{"formula": "wurtzite beryllia", "case": "As replacing O, defect charge of -1", "xc": "PBEsol", "nearest-neighbor As–Be distance (3 Be atoms) [Å]": 1.95, "As–Be stretching force constant for the 3 nearest Be neighbors [eV/Å²]": 15.5, "d(As–Be) for the 4th nearest Be atom [Å]": 1.98, "spring constant along the line from arsenic to the 4th closest beryllium atom [eV/Å²]": 12.9}